Computed values

Li₂GeSe₃ (Imm2), (001) in-plane biaxial strain of +2%, no out-of-plane cell relaxation
functional: PET-MAD-S 1.6+D3(BJ) (machine-learned potential)
lowest optical phonon at the zone centre (negative if imaginary): 54.75 cm⁻¹